Relaxed structures from a DFT study of a Ge dangling bond (backed by two Si and one Ge) near the interface of SiO2 on relaxed Si0.5Ge0.5(001)

They can include metastable forms and reference structures, such as a clean host or a free molecule. Learned potentials proposed many of the starting structures, and made any amorphous part.

A reaction's end (Ge47H6NO72Si89, net moment 1 μB), relaxed in r2SCAN:
215
Lattice="11.1006 0 0 0 11.1006 0 0.0499 0.6202 30.3851" pbc="T T T"
O 10.301 5.551 0.098
O 10.987 0.367 0.305
O 5.359 9.188 0.439
O 3.53 10.935 0.436
Ge 6.671 1.168 0.555
Ge 1.564 7.123 0.584
Si 4.714 4.776 0.744
Si 0.983 1.482 0.808
Si 6.616 6.298 0.767
Si 9.951 10.298 0.818
Si 9.465 4.422 0.929
Si 2.732 0.333 1.836
Si 5.888 8.303 1.754
Ge 5.65 2.939 1.938
Si 2.894 5.662 1.954
Ge 0.118 8.617 1.954
Si 8.258 0.16 2.056
Ge 10.975 3.04 2.104
Si 8.187 5.649 2.357
Ge 4.148 1.59 3.304
Ge 4.244 7.191 3.255
Si 7.011 9.745 3.322
Si 1.571 9.914 3.323
Si 1.454 4.35 3.352
Ge 9.75 7.17 3.366
Ge 9.607 1.575 3.475
Si 6.935 4.169 3.583
Ge 5.55 11.175 4.65
Ge 0.043 0.116 4.695
Si 2.797 2.975 4.727
Ge 0.046 5.714 4.737
Si 2.871 8.549 4.712
Ge 5.506 5.666 4.75
Si 8.391 8.518 4.778
Si 8.336 2.921 4.932
Ge 1.44 1.547 6.107
Ge 1.478 7.13 6.103
Ge 7 7.069 6.112
Si 4.175 9.885 6.129
Si 9.74 9.882 6.142
Ge 6.947 1.454 6.164
Si 4.111 4.33 6.157
Si 9.741 4.346 6.168
Ge 0.049 2.969 7.517
Ge 5.555 2.95 7.507
Si 2.772 5.69 7.521
Si 8.354 5.678 7.521
Ge 0.051 8.523 7.517
Ge 5.595 8.527 7.492
Si 2.802 11.227 7.497
Si 8.36 11.202 7.53
Ge 4.139 1.545 8.907
Ge 9.717 1.544 8.893
Si 1.434 4.33 8.915
Si 6.995 4.306 8.895
Ge 4.161 7.107 8.876
Ge 9.706 7.102 8.9
Si 1.458 9.88 8.912
Si 6.993 9.868 8.909
Si 2.8 2.98 10.284
Si 8.365 2.953 10.274
Ge 5.566 5.679 10.261
Ge 11.102 5.663 10.29
Si 2.814 8.507 10.284
Si 8.332 8.512 10.277
Ge 0.039 11.24 10.298
Ge 5.588 11.242 10.288
Si 9.692 9.868 11.641
Ge 1.458 1.585 11.696
Ge 7.012 1.571 11.691
Si 4.156 4.333 11.666
Si 9.7 4.297 11.687
Ge 1.443 7.065 11.662
Ge 6.97 7.097 11.668
Si 4.179 9.871 11.661
Si 8.317 5.661 13.03
Ge 11.078 8.473 12.988
Si 2.851 11.253 13.029
Ge 0.037 2.993 13.113
Ge 5.607 3.042 13.057
Si 2.778 5.635 13.079
Ge 5.547 8.499 13.08
Si 8.374 11.23 13.057
Si 1.395 9.876 14.269
Ge 4.26 1.575 14.423
Ge 9.711 6.996 14.41
Si 7.03 9.837 14.417
Ge 9.708 1.567 14.473
Si 6.942 4.441 14.514
Ge 4.077 7.082 14.463
Si 1.458 4.31 14.566
Si 2.628 8.513 15.726
Si 8.324 3.027 15.805
Si 8.386 8.452 15.771
Ge 0.084 11.207 15.774
Ge 5.713 11.235 15.812
Si 2.826 2.857 15.9
Ge 0.057 5.735 15.964
Ge 5.513 5.833 15.962
Ge 3.75 10.245 16.867
Si 2.009 0.836 16.979
Si 10.193 9.395 16.951
Si 0.84 7.749 17.092
Si 7.13 1.556 17.154
Si 4.218 4.257 17.248
Ge 9.821 4.153 17.326
Si 6.952 7.309 17.271
H 10.81 3.085 17.816
O 8.358 0.91 18.071
O 7.626 6.188 18.235
O 6.38 8.449 18.326
H 3.94 9.863 18.329
Si 5.494 2.632 18.414
O 3.271 5.067 18.374
O 9.793 9.823 18.501
O 1.826 0.734 18.645
O 1.06 7.654 18.746
O 4.326 1.553 18.838
Si 8.802 5.455 19.062
Si 8.908 10.986 19.191
O 0.869 5.191 19.549
Si 2.883 1.546 19.566
O 2.212 2.997 19.637
Si 2.352 4.578 19.619
O 9.827 6.608 19.595
O 6.167 3.11 19.815
Si 0.325 6.692 19.82
Si 6.551 9.085 19.805
O 7.591 10.316 19.863
O 9.851 0.659 20.281
O 8.112 4.774 20.375
O 5.106 9.613 20.352
Si 6.673 4.213 20.861
O 5.552 5.38 20.924
O 7.06 7.961 20.882
O 2.965 4.993 21.049
O 3.146 1.024 21.06
O 3.876 7.414 21.108
O 0.647 7.154 21.333
Si 4.176 5.896 21.575
Si 4.308 8.9 21.576
Si 10.397 11.39 21.765
O 3.011 9.724 22.047
O 9.886 9.878 21.997
O 0.894 11.391 22.053
Si 2.495 11.252 22.239
O 6.824 3.48 22.284
Si 6.821 7.947 22.486
O 9.723 1.274 22.844
O 5.403 8.703 22.781
Si 0.517 6.915 22.919
O 6.814 6.442 23.059
O 4.177 5.785 23.193
O 10.992 5.474 23.292
O 7.989 8.673 23.29
Si 9.519 9.112 23.358
O 1.947 7.077 23.64
O 10.605 7.967 23.585
O 3.035 0.645 23.688
Si 6.497 3.05 23.799
O 5.081 2.294 23.917
O 9.644 3.503 24.117
Si 9.198 1.978 24.19
O 7.587 1.956 24.276
Si 3.179 6.326 24.348
Si 10.046 4.99 24.508
Si 7.127 5.912 24.56
O 9.56 10.056 24.635
Si 3.989 1.433 24.732
O 6.544 4.404 24.707
O 8.73 5.902 24.721
O 2.694 5.067 25.223
O 3.916 7.392 25.312
O 9.79 1.317 25.549
O 3.066 2.482 25.536
O 6.487 6.946 25.644
O 4.689 11.555 25.841
O 10.839 5.001 25.91
Si 10.142 10.873 25.856
O 0.652 10.681 25.976
Si 3.108 3.913 26.263
Si 5.154 7.573 26.334
O 5.232 9.137 26.766
O 4.543 4.22 26.937
Si 4.508 10.554 27.109
O 9.492 10.301 27.226
O 2.907 10.313 27.301
Si 1.427 10.934 27.372
O 2.091 3.879 27.491
Si 10.557 4.981 27.49
O 1.348 1.392 27.7
O 4.886 6.725 27.701
O 9.06 5.504 27.829
O 10.765 3.482 28.105
Si 5.1 5.157 28.127
O 0.516 6.011 28.177
Si 1.158 2.866 28.308
O 6.646 4.72 28.261
Si 10.168 9.703 28.568
O 0.657 10.122 28.553
O 5.013 11.126 28.556
O 10.186 8.101 28.686
Si 7.93 5.373 28.981
H 3.411 7.882 29.194
H 2.612 9.321 29.248
Si 0.07 7 29.378
O 4.359 4.992 29.555
O 7.428 6.783 29.648
H 7.409 2.262 29.667
O 1.606 2.844 29.848
N 3.031 8.592 29.823
O 9.364 10.315 29.815
O 8.516 4.402 30.158
Si 5.08 11.293 30.205
H 3.826 8.996 30.329

A reaction's end (Ge47H6NO72Si89, net moment 1 μB), relaxed in r2SCAN:
215
Lattice="11.1006 0 0 0 11.1006 0 0.0499 0.6202 30.3851" pbc="T T T"
H 3.339 8.939 0.057
O 5.958 9.404 0.066
O 10.428 5.523 0.15
O 11.028 0.341 0.339
Ge 6.751 1.299 0.508
Ge 1.7 7.226 0.488
O 3.778 10.876 0.488
Si 4.679 4.821 0.736
Si 1.044 1.452 0.789
Si 6.55 6.37 0.77
Si 9.964 10.282 0.813
Si 9.499 4.448 0.935
Si 5.848 8.528 1.468
Si 2.841 0.301 1.784
Ge 5.667 2.984 1.929
Si 2.822 5.671 1.943
Ge 0.146 8.565 1.913
H 4.4 8.659 1.851
Si 8.247 0.16 2.047
Ge 10.985 2.994 2.101
Si 8.178 5.698 2.326
Ge 4.182 1.593 3.289
Si 6.961 9.722 3.269
Si 1.603 9.883 3.271
Si 1.437 4.325 3.351
Ge 9.763 7.178 3.351
Ge 9.63 1.527 3.466
Ge 4.16 6.951 3.47
Si 6.986 4.169 3.571
Ge 5.557 11.162 4.645
Si 2.803 2.95 4.724
Ge 0.033 5.698 4.734
Si 2.858 8.506 4.742
Si 8.37 8.516 4.742
Ge 0.081 11.186 4.689
Si 8.364 2.887 4.927
Ge 5.567 5.564 4.872
Ge 1.449 1.525 6.109
Ge 1.452 7.101 6.125
Ge 7.022 7.073 6.132
Si 4.181 9.866 6.129
Si 9.738 9.86 6.123
Ge 6.95 1.439 6.16
Si 4.11 4.255 6.212
Si 9.746 4.327 6.173
Ge 0.058 2.947 7.524
Si 2.773 5.672 7.537
Si 8.359 5.667 7.54
Ge 0.027 8.499 7.532
Ge 5.598 8.507 7.507
Si 2.804 11.211 7.511
Si 8.367 11.189 7.527
Ge 5.561 2.891 7.553
Ge 4.141 1.501 8.943
Ge 9.722 1.525 8.898
Si 1.437 4.307 8.929
Si 6.993 4.288 8.908
Ge 4.165 7.087 8.888
Ge 9.705 7.078 8.927
Si 1.447 9.86 8.916
Si 7.002 9.851 8.914
Si 8.369 2.935 10.284
Si 2.803 2.953 10.302
Ge 11.107 5.643 10.308
Ge 5.566 5.663 10.278
Si 2.809 8.486 10.293
Si 8.329 8.493 10.295
Ge 0.039 11.224 10.31
Ge 5.595 11.211 10.315
Ge 1.452 1.568 11.712
Ge 7.013 1.558 11.701
Si 4.155 4.316 11.678
Si 9.7 4.28 11.7
Ge 1.442 7.049 11.674
Ge 6.964 7.084 11.684
Si 4.175 9.847 11.677
Si 9.69 9.853 11.653
Si 8.317 5.65 13.04
Ge 11.075 8.457 12.999
Si 2.848 11.238 13.041
Ge 0.033 2.979 13.128
Ge 5.607 3.026 13.067
Si 2.776 5.622 13.09
Ge 5.54 8.481 13.099
Si 8.373 11.22 13.067
Si 1.39 9.861 14.278
Ge 4.257 1.563 14.43
Ge 9.708 6.984 14.422
Si 7.025 9.83 14.424
Ge 9.702 1.556 14.485
Si 6.939 4.431 14.518
Ge 4.07 7.067 14.476
Si 1.453 4.301 14.577
Si 2.623 8.5 15.735
Si 8.32 3.021 15.811
Si 8.383 8.448 15.775
Ge 0.076 11.194 15.778
Ge 5.708 11.226 15.821
Si 2.825 2.85 15.901
Ge 0.054 5.726 15.977
Ge 5.512 5.82 15.965
Ge 3.742 10.237 16.869
Si 2.003 0.829 16.971
Si 10.185 9.39 16.966
Si 0.833 7.744 17.104
Si 7.122 1.555 17.157
Ge 9.812 4.147 17.336
Si 4.214 4.253 17.251
Si 6.94 7.309 17.266
H 10.798 3.076 17.824
O 8.355 0.905 18.06
O 7.624 6.196 18.227
O 6.351 8.45 18.306
H 3.924 9.861 18.332
Si 5.486 2.629 18.42
O 3.263 5.075 18.361
O 9.78 9.823 18.511
O 1.815 0.728 18.632
O 4.319 1.543 18.822
O 1.057 7.652 18.754
Si 8.792 5.461 19.061
Si 8.886 10.986 19.194
Si 2.874 1.543 19.549
O 0.857 5.183 19.524
O 2.21 2.997 19.602
Si 2.343 4.578 19.604
O 9.823 6.61 19.59
O 6.154 3.11 19.82
Si 0.32 6.682 19.822
Si 6.516 9.087 19.789
O 7.556 10.319 19.841
O 9.808 0.668 20.291
O 5.071 9.616 20.331
O 8.095 4.784 20.366
Si 6.656 4.226 20.859
O 5.528 5.386 20.905
O 7.029 7.963 20.857
O 3.132 1.023 21.04
O 2.949 4.989 21.036
O 3.842 7.419 21.083
O 0.651 7.121 21.336
Si 4.152 5.905 21.562
Si 4.273 8.903 21.559
Si 10.365 11.393 21.771
O 2.978 9.732 22.03
O 9.89 9.866 21.983
O 0.866 11.419 22.024
Si 2.463 11.263 22.219
O 6.827 3.505 22.282
Si 6.795 7.954 22.464
O 5.373 8.703 22.756
O 9.677 1.251 22.865
Si 0.499 6.882 22.923
O 6.807 6.447 23.028
O 4.158 5.807 23.177
O 10.983 5.435 23.289
O 7.959 8.699 23.252
Si 9.5 9.095 23.336
O 10.555 7.92 23.553
O 2.991 0.678 23.656
O 1.919 7.066 23.657
Si 6.466 3.076 23.791
O 5.043 2.328 23.86
Si 9.161 1.96 24.217
O 9.662 3.468 24.168
O 7.549 1.984 24.284
Si 3.176 6.341 24.353
Si 10.036 4.973 24.516
Si 7.108 5.93 24.539
O 9.563 10.023 24.62
Si 3.971 1.45 24.688
O 6.495 4.433 24.696
O 8.71 5.877 24.694
O 2.729 5.072 25.232
O 3.916 7.424 25.291
O 3.07 2.481 25.536
O 9.716 1.267 25.573
O 6.49 6.999 25.596
O 4.699 11.538 25.732
O 10.824 5.043 25.917
Si 10.116 10.83 25.86
O 0.629 10.682 25.969
Si 3.117 3.909 26.272
Si 5.155 7.602 26.32
O 5.23 9.166 26.755
O 4.544 4.185 26.973
Si 4.506 10.596 27.044
O 9.469 10.216 27.211
O 2.908 10.369 27.252
Si 1.415 10.938 27.364
O 2.068 3.881 27.472
Si 10.549 5.031 27.5
O 4.92 6.71 27.647
O 1.287 1.4 27.689
O 9.056 5.574 27.837
O 10.744 3.526 28.112
Si 5.107 5.17 28.123
O 0.526 6.042 28.175
Si 1.128 2.878 28.289
O 6.655 4.733 28.279
O 5.025 11.317 28.414
O 0.641 10.12 28.531
Si 10.165 9.687 28.573
O 10.187 8.096 28.786
Si 7.922 5.433 28.984
H 2.841 8.924 29.055
Si 0.139 7.014 29.413
O 4.368 5.013 29.556
H 7.625 2.412 29.718
O 7.38 6.824 29.663
O 1.603 2.844 29.826
O 9.367 10.357 29.798
N 3.139 8.688 29.994
Si 5.26 11.408 30.04
O 8.542 4.48 30.155

A reaction's end (Ge47H6NO72Si89, net moment 1 μB), relaxed in r2SCAN:
215
Lattice="11.1006 0 0 0 11.1006 0 0.0499 0.6202 30.3851" pbc="T T T"
O 10.305 5.543 0.09
O 11 0.352 0.308
O 5.448 9.192 0.403
O 3.552 10.88 0.476
Ge 6.669 1.184 0.555
Ge 1.513 7.129 0.598
Si 4.708 4.786 0.732
Si 0.993 1.471 0.811
Si 6.618 6.288 0.755
Si 9.944 10.296 0.816
Si 9.474 4.415 0.928
Si 5.905 8.302 1.73
Si 2.735 0.329 1.858
Ge 5.64 2.951 1.933
Si 2.89 5.678 1.937
Ge 0.082 8.607 1.968
Si 8.255 0.166 2.051
Ge 10.984 3.035 2.102
Si 8.186 5.642 2.35
Ge 4.246 7.202 3.237
Ge 4.153 1.596 3.311
Si 1.457 4.358 3.342
Si 7.011 9.744 3.316
Si 1.553 9.907 3.327
Ge 9.73 7.167 3.379
Ge 9.605 1.578 3.471
Si 6.927 4.174 3.58
Ge 5.552 11.174 4.648
Ge 0.038 0.121 4.699
Si 2.795 2.982 4.725
Ge 0.043 5.713 4.733
Ge 5.499 5.679 4.742
Si 2.865 8.547 4.709
Si 8.377 8.522 4.786
Si 8.33 2.924 4.928
Ge 1.438 1.552 6.105
Ge 1.474 7.129 6.1
Ge 6.99 7.073 6.116
Si 4.171 9.887 6.125
Si 9.737 9.883 6.142
Ge 6.946 1.456 6.162
Si 4.111 4.337 6.152
Si 9.738 4.346 6.165
Ge 0.045 2.971 7.517
Ge 5.554 2.953 7.504
Si 2.768 5.692 7.52
Si 8.352 5.68 7.519
Ge 0.051 8.524 7.515
Ge 5.589 8.53 7.494
Si 2.8 11.231 7.495
Si 8.357 11.205 7.53
Ge 4.137 1.549 8.905
Ge 9.714 1.546 8.893
Si 1.43 4.333 8.914
Si 6.992 4.308 8.893
Ge 4.156 7.109 8.877
Ge 9.704 7.105 8.899
Si 1.455 9.884 8.911
Si 6.989 9.871 8.909
Si 2.797 2.982 10.283
Si 8.362 2.956 10.274
Ge 5.562 5.681 10.26
Ge 11.099 5.666 10.29
Si 2.81 8.51 10.285
Si 8.328 8.514 10.277
Ge 0.037 11.242 10.298
Ge 5.585 11.247 10.288
Si 9.689 9.87 11.641
Ge 1.455 1.587 11.695
Ge 7.01 1.575 11.692
Si 4.153 4.336 11.666
Si 9.697 4.299 11.686
Ge 1.44 7.068 11.663
Ge 6.966 7.098 11.667
Si 4.176 9.874 11.661
Si 8.314 5.663 13.03
Ge 11.075 8.475 12.989
Si 2.848 11.255 13.03
Ge 0.034 2.995 13.113
Ge 5.604 3.045 13.058
Si 2.776 5.637 13.079
Ge 5.544 8.501 13.079
Si 8.372 11.233 13.056
Si 1.393 9.877 14.27
Ge 4.257 1.578 14.424
Ge 9.709 6.997 14.41
Si 7.027 9.839 14.416
Ge 9.706 1.569 14.474
Si 6.939 4.444 14.514
Ge 4.076 7.084 14.464
Si 1.455 4.312 14.567
Si 2.626 8.514 15.726
Si 8.322 3.029 15.805
Si 8.383 8.454 15.77
Ge 0.081 11.208 15.775
Ge 5.71 11.236 15.812
Si 2.824 2.86 15.901
Ge 0.054 5.736 15.965
Ge 5.512 5.835 15.964
Ge 3.747 10.247 16.867
Si 2.007 0.839 16.979
Si 10.191 9.395 16.95
Si 0.837 7.749 17.093
Si 7.129 1.557 17.152
Si 4.218 4.259 17.249
Ge 9.818 4.155 17.328
Si 6.952 7.311 17.272
H 10.808 3.087 17.815
O 8.359 0.91 18.066
O 7.629 6.193 18.237
O 6.379 8.453 18.325
H 3.938 9.864 18.329
Si 5.493 2.632 18.413
O 3.274 5.067 18.379
O 9.788 9.82 18.499
O 1.825 0.735 18.645
O 1.058 7.654 18.747
O 4.325 1.553 18.834
Si 8.802 5.457 19.066
Si 8.906 10.986 19.188
O 0.872 5.191 19.549
Si 2.884 1.546 19.565
O 2.215 2.997 19.639
Si 2.354 4.578 19.623
O 9.829 6.607 19.602
O 6.166 3.113 19.812
Si 0.327 6.691 19.823
Si 6.55 9.087 19.805
O 7.587 10.321 19.861
O 9.853 0.657 20.276
O 8.11 4.775 20.377
O 5.105 9.612 20.353
Si 6.67 4.213 20.863
O 5.551 5.38 20.925
O 7.064 7.964 20.879
O 3.15 1.021 21.058
O 2.965 4.992 21.054
O 3.875 7.413 21.109
O 0.656 7.151 21.336
Si 4.175 5.896 21.579
Si 4.309 8.898 21.577
Si 10.4 11.386 21.758
O 3.014 9.723 22.049
O 9.894 9.871 21.989
O 0.897 11.392 22.047
Si 2.497 11.252 22.238
O 6.819 3.475 22.283
Si 6.828 7.947 22.483
O 9.719 1.265 22.837
O 5.407 8.697 22.78
Si 0.527 6.915 22.923
O 6.83 6.439 23.05
O 4.181 5.788 23.198
O 11.012 5.471 23.299
O 7.992 8.68 23.286
Si 9.524 9.111 23.353
O 1.956 7.087 23.647
O 10.606 7.962 23.583
O 3.033 0.648 23.685
Si 6.499 3.05 23.801
O 5.084 2.292 23.926
O 9.645 3.501 24.092
Si 9.2 1.977 24.181
O 7.589 1.954 24.275
Si 3.186 6.332 24.356
Si 10.056 4.98 24.505
Si 7.141 5.914 24.554
O 9.574 10.059 24.627
Si 3.984 1.434 24.734
O 6.553 4.407 24.704
O 8.744 5.898 24.719
O 2.694 5.074 25.23
O 3.929 7.392 25.321
O 9.796 1.321 25.541
O 3.06 2.488 25.528
O 6.505 6.958 25.629
O 4.671 11.551 25.846
O 10.843 4.966 25.909
Si 10.146 10.877 25.852
O 0.655 10.687 25.98
Si 3.112 3.916 26.263
Si 5.173 7.571 26.338
O 5.249 9.137 26.77
O 4.551 4.216 26.931
Si 4.505 10.543 27.11
O 9.486 10.305 27.218
O 2.905 10.27 27.299
Si 1.434 10.917 27.378
O 2.101 3.874 27.497
Si 10.565 4.957 27.49
O 1.389 1.375 27.716
O 4.931 6.713 27.697
O 9.065 5.472 27.827
O 10.783 3.462 28.113
Si 5.112 5.147 28.124
O 0.511 6.006 28.168
Si 1.179 2.852 28.313
O 6.653 4.687 28.266
O 0.646 10.11 28.549
Si 10.156 9.7 28.56
O 4.995 11.134 28.555
O 10.166 8.095 28.669
Si 7.936 5.347 28.98
H 2.633 8.925 29.007
Si 0.057 7 29.362
O 4.367 4.975 29.549
O 7.438 6.762 29.641
H 7.407 2.271 29.666
O 9.361 10.313 29.811
O 1.625 2.832 29.856
H 3.843 8.41 30.005
N 2.916 8.831 29.979
O 8.527 4.385 30.162
Si 5.109 11.285 30.202
H 3.006 9.782 30.355

A reaction's end (Ge47H6NO72Si89, net moment 1 μB), relaxed in r2SCAN:
215
Lattice="11.1006 0 0 0 11.1006 0 0.0499 0.6202 30.3851" pbc="T T T"
O 3.835 0.418 0.034
O 10.451 5.533 0.171
O 10.994 0.327 0.34
Ge 6.872 1.22 0.487
Ge 1.702 7.258 0.481
O 5.405 9.416 0.482
Si 4.722 4.792 0.719
Si 6.613 6.365 0.736
Si 1.014 1.423 0.789
Si 9.97 10.246 0.838
Si 9.53 4.434 0.932
Si 2.994 0.351 1.471
Si 5.871 8.411 1.709
H 2.986 9.999 1.819
Ge 5.698 2.925 1.89
Si 2.872 5.721 1.913
Ge 0.139 8.549 1.951
Si 8.298 0.154 2.091
Ge 11.014 2.99 2.124
Si 8.19 5.67 2.329
Ge 4.144 1.556 3.22
Ge 4.218 7.247 3.218
Si 1.459 4.375 3.329
Si 7.001 9.766 3.338
Ge 9.732 7.179 3.368
Ge 9.601 1.591 3.505
Si 1.313 9.846 3.549
Si 6.917 4.199 3.552
Ge 5.522 11.19 4.645
Si 2.8 2.954 4.674
Ge 0.028 5.712 4.734
Ge 5.478 5.706 4.731
Si 2.832 8.541 4.749
Ge 11.026 0.148 4.85
Si 8.366 8.518 4.794
Si 8.298 2.947 4.934
Ge 1.442 1.567 6.118
Si 4.094 4.323 6.127
Ge 1.444 7.112 6.128
Ge 6.975 7.073 6.119
Si 4.157 9.891 6.136
Ge 6.913 1.468 6.164
Si 9.725 4.35 6.172
Si 9.652 9.87 6.23
Ge 0.036 2.972 7.53
Ge 5.53 2.958 7.511
Si 2.751 5.67 7.529
Si 8.333 5.686 7.534
Ge 0.023 8.515 7.547
Ge 5.571 8.521 7.507
Si 2.785 11.241 7.517
Si 8.287 11.215 7.582
Ge 9.698 1.544 8.902
Ge 4.123 1.554 8.923
Si 1.41 4.329 8.936
Si 6.972 4.308 8.903
Ge 4.137 7.095 8.88
Ge 9.68 7.099 8.925
Si 1.435 9.884 8.925
Si 6.941 9.867 8.948
Si 2.777 2.975 10.304
Si 8.346 2.954 10.285
Ge 5.546 5.68 10.274
Ge 11.08 5.665 10.311
Si 2.791 8.499 10.293
Si 8.305 8.513 10.299
Ge 0.016 11.242 10.313
Ge 5.549 11.249 10.322
Ge 1.434 1.582 11.712
Ge 6.994 1.573 11.704
Si 4.137 4.332 11.677
Si 9.679 4.295 11.702
Ge 1.421 7.066 11.676
Ge 6.945 7.095 11.684
Si 4.148 9.866 11.681
Si 9.67 9.868 11.655
Si 8.297 5.661 13.042
Ge 11.056 8.472 13.002
Si 2.824 11.25 13.047
Ge 5.588 3.04 13.069
Ge 11.117 2.992 13.127
Si 2.759 5.636 13.088
Ge 5.524 8.497 13.094
Si 8.355 11.232 13.069
Si 1.371 9.874 14.283
Ge 4.244 1.569 14.431
Ge 9.692 6.994 14.419
Si 7.012 9.835 14.424
Ge 9.69 1.565 14.484
Si 6.923 4.44 14.521
Ge 4.059 7.078 14.474
Si 1.441 4.309 14.574
Si 2.611 8.511 15.731
Si 8.307 3.027 15.809
Si 8.37 8.454 15.777
Ge 0.061 11.205 15.786
Ge 5.698 11.23 15.821
Si 2.812 2.855 15.903
Ge 0.041 5.733 15.968
Ge 5.499 5.83 15.968
Ge 3.732 10.242 16.872
Si 1.992 0.835 16.977
Si 10.175 9.395 16.965
Si 0.824 7.748 17.092
Si 7.123 1.551 17.157
Si 4.211 4.25 17.249
Ge 9.807 4.149 17.326
Si 6.935 7.312 17.272
H 10.795 3.078 17.808
O 8.359 0.911 18.065
O 7.618 6.191 18.227
O 6.359 8.452 18.32
H 3.918 9.86 18.333
Si 5.485 2.62 18.414
O 3.26 5.064 18.363
O 9.775 9.821 18.513
O 1.808 0.73 18.638
O 1.056 7.646 18.74
O 4.313 1.54 18.822
Si 8.792 5.457 19.055
Si 8.892 10.99 19.199
O 0.853 5.174 19.514
Si 2.873 1.535 19.558
O 2.212 2.99 19.626
Si 2.339 4.57 19.606
O 9.822 6.607 19.582
O 6.17 3.087 19.81
Si 0.321 6.676 19.807
Si 6.53 9.091 19.801
O 7.56 10.331 19.849
O 9.823 0.658 20.298
O 5.084 9.611 20.348
O 8.104 4.769 20.36
Si 6.668 4.202 20.851
O 5.536 5.357 20.89
O 7.057 7.972 20.869
O 3.139 1 21.043
O 2.944 4.997 21.032
O 3.878 7.405 21.101
O 0.663 7.119 21.315
Si 4.17 5.883 21.558
Si 4.297 8.891 21.577
Si 10.381 11.378 21.778
O 2.995 9.709 22.046
O 9.889 9.858 21.995
O 0.882 11.389 22.034
Si 2.48 11.24 22.228
O 6.841 3.474 22.27
Si 6.821 7.948 22.476
O 5.401 8.699 22.774
O 9.71 1.25 22.87
Si 0.512 6.852 22.896
O 6.817 6.429 23.011
O 10.976 5.409 23.24
O 4.183 5.752 23.17
O 7.987 8.671 23.286
Si 9.529 9.076 23.351
O 10.587 7.899 23.544
O 1.934 6.998 23.634
O 3.016 0.651 23.665
Si 6.488 3.043 23.78
O 5.064 2.298 23.864
Si 9.193 1.944 24.229
O 9.699 3.452 24.212
O 7.58 1.962 24.278
Si 3.18 6.263 24.337
Si 10.058 4.971 24.499
Si 7.122 5.897 24.515
O 9.629 9.994 24.638
Si 4.005 1.409 24.699
O 6.517 4.4 24.68
O 8.722 5.859 24.667
O 2.732 4.985 25.201
O 3.906 7.338 25.29
O 9.751 1.246 25.578
O 3.106 2.416 25.578
O 6.496 6.946 25.582
O 4.76 11.503 25.73
O 10.866 5.114 25.885
Si 10.166 10.816 25.877
O 0.679 10.678 26.009
Si 3.14 3.862 26.278
Si 5.158 7.541 26.293
O 5.228 9.105 26.689
O 4.572 4.173 26.955
Si 4.573 10.548 27.034
O 9.494 10.222 27.226
O 2.972 10.417 27.296
Si 1.458 10.936 27.413
O 2.105 3.861 27.491
Si 10.574 5.051 27.466
O 1.296 1.392 27.747
O 4.939 6.693 27.655
O 9.075 5.579 27.8
O 10.748 3.529 28.03
Si 5.129 5.147 28.116
O 0.543 6.037 28.19
Si 1.121 2.886 28.294
O 6.679 4.722 28.283
O 5.264 11.118 28.396
Si 10.18 9.679 28.586
O 0.659 10.1 28.552
O 10.184 8.084 28.774
Si 7.958 5.43 28.96
H 2.886 8.828 28.998
Si 0.142 7.02 29.417
O 4.38 4.999 29.543
O 7.435 6.833 29.63
H 7.789 2.373 29.747
O 9.366 10.32 29.822
O 1.498 2.908 29.855
N 2.964 8.96 29.997
Si 5.289 11.424 30.009
O 8.582 4.485 30.134
H 3.925 8.803 30.262
